PBE0-1/3 run on K2AuAgTe2 (C2/m) finished: strong-absorption edge at α = 10 × 10⁴ cm⁻¹ = 3.504 eV, reflectance (589 nm) = 15.89 %, n(589 nm) = 2.326, extinction coefficient at 589 nm = 0.000, n(193 nm) = 1.882, extinction coefficient at 193 nm = 1.524
TPSSh run on Rb2Al2Se3S (Pm) finished: strong-absorption edge at α = 10 × 10⁴ cm⁻¹ = 4.905 eV, reflectance (589 nm) = 11.28 %, n(589 nm) = 2.011, extinction coefficient at 589 nm = 0.000, n(193 nm) = 2.658, extinction coefficient at 193 nm = 1.244
GW (G₀W₀@r2SCAN) run on H4Pb2CuO4I2 (P4mm) finished: strong-absorption edge at α = 10 × 10⁴ cm⁻¹ = 6.001 eV, reflectance (589 nm) = 10.44 %, n(589 nm) = 1.955, extinction coefficient at 589 nm = 0.000, n(193 nm) = 2.598, extinction coefficient at 193 nm = 0.310
GGA-PBEsol run on CsPbI3 (Cmcm) finished: strong-absorption edge at α = 10 × 10⁴ cm⁻¹ = 2.518 eV, reflectance (589 nm) = 22.87 %, n(589 nm) = 2.833, extinction coefficient at 589 nm = 0.003, n(193 nm) = 1.824, extinction coefficient at 193 nm = 1.232; vs experiment: CsPbI3 (phase not stated): refractive index 2.46 (at 435 nm)
mBJ run on BeHg2Te3 (Cmc21) finished: strong-absorption edge at α = 10 × 10⁴ cm⁻¹ = 2.116 eV, reflectance (589 nm) = 35.31 %, n(589 nm) = 3.873, extinction coefficient at 589 nm = 0.449, n(193 nm) = 1.620, extinction coefficient at 193 nm = 2.290
r2SCANh run on K2LiRhF6 (Fm-3m) finished: strong-absorption edge at α = 10 × 10⁴ cm⁻¹ = 7.003 eV, reflectance (589 nm) = 4.866 %, n(589 nm) = 1.566, extinction coefficient at 589 nm = 0.000, n(193 nm) = 1.871, extinction coefficient at 193 nm = 0.000
PBE0 run on Sc2S3 (Fddd) finished: strong-absorption edge at α = 10 × 10⁴ cm⁻¹ = 3.742 eV, reflectance (589 nm) = 20.40 %, n(589 nm) = 2.647, extinction coefficient at 589 nm = 0.000, n(193 nm) = 2.321, extinction coefficient at 193 nm = 1.652
DSH+SOC run on gamma-TeO2, +2% uniaxial strain along [001] finished: strong-absorption edge at α = 10 × 10⁴ cm⁻¹ = 5.658 eV, reflectance (589 nm) = 11.60 %, n(589 nm) = 2.033, extinction coefficient at 589 nm = 0.000, n(193 nm) = 2.715, extinction coefficient at 193 nm = 0.971; vs experiment: unstrained TeO2 (P41212): refractive index 2.27 (at 633 nm)
rev-vdW-DF2 run on SiCl4 (I-43m) finished: strong-absorption edge at α = 10 × 10⁴ cm⁻¹ = 6.033 eV, reflectance (589 nm) = 6.823 %, n(589 nm) = 1.707, extinction coefficient at 589 nm = 0.000, n(193 nm) = 2.264, extinction coefficient at 193 nm = 0.185
HSE run on Sc5Ga3N8 (C222) finished: strong-absorption edge at α = 10 × 10⁴ cm⁻¹ = 3.415 eV, reflectance (589 nm) = 24.22 %, n(589 nm) = 2.938, extinction coefficient at 589 nm = 0.000, n(193 nm) = 2.840, extinction coefficient at 193 nm = 1.439
r²SCAN run on BaAl2TiO6 (R-3), on the lattice of BaAl2HfO6 finished: strong-absorption edge at α = 10 × 10⁴ cm⁻¹ = 3.769 eV, reflectance (589 nm) = 10.68 %, n(589 nm) = 1.971, extinction coefficient at 589 nm = 0.000, n(193 nm) = 2.222, extinction coefficient at 193 nm = 0.790
mTASK run on Mg2Pb3S3Se2 (R-3m) finished: strong-absorption edge at α = 10 × 10⁴ cm⁻¹ = 3.491 eV, reflectance (589 nm) = 24.09 %, n(589 nm) = 2.928, extinction coefficient at 589 nm = 0.000, n(193 nm) = 1.545, extinction coefficient at 193 nm = 2.103